Simulation summary

Task: estimate the LAK on r²SCAN geometries result for an O atom (bonded to 1 Ga and 2 Zn; 3.13 Å from the defect) at interstitial H (charge -1; as H on metal; nearest metals Zn at 1.6 Å, Zn at 1.8 Å, Zn at 3.3 Å, Ga at 3.4 Å and Ga at 3.7 Å) in low-density a-InGaZnO$_4$ (ρ = 5.24 g/cm³) (remark: such values missed their lab check; a learned potential made the glass; usually not the lowest form at this charge).
Answer: quadrupole coupling C_Q of ¹⁷O 4.28 MHz